DFT results

SnCdGe₂P₄ (space group Cm, monoclinic) | WC | calculated E_gap: 0.00 eV
ZrPtS4 (space group P2/m), -0.8% biaxial strain in the (100) plane | PBE+D3(BJ) | lowest optical phonon frequency at Γ (imaginary shown as negative): -119.0 cm-1
GeSiO4 (space group Pmn21), +2.4% biaxial strain in the (001) plane | MACE-MPA-0 (machine-learned potential) | energy difference ΔE with respect to the unstrained lattice: 14.67 meV per atom | mean in-plane stress (negative in compression): 10.85 GPa
NaYZr₂O₆ (space group Amm2, orthorhombic) | r2SCAN+D3(BJ) | orientationally averaged effective hole mass (harmonic average): 1.689 m_e
rock-salt NbC, +2.4% biaxial strain in the (001) plane, other dimensions held | GGA-PBEsol | lowest optical phonon frequency at Γ (imaginary shown as negative): 465.2 cm-1
GePb2C2 (space group R3m), at 3 GPa | r2SCAN+SOC | calculated E_gap: 0.00 eV
TlIn₃As₄ (space group P3m1, trigonal) | GFN1-xTB (tight binding) | cell volume per atom: 28.8 Å^3/atom
Ta3Nb4N7 (space group C2/m), at 1.5 GPa | GGA-PBEsol | density of states within about 0.4 eV of the Fermi energy: 0.386 states/eV per atom